Simulation summary

formula  space group  case  theory  mean transverse strain [%]
tetragonal molybdenum monoboride  -  -1.5% uniaxial strain along [001]  r²SCAN  0.388
MgHgGe2P4  I-4, No. 82  +2.4% uniaxial strain along [001]  HSE06  -0.795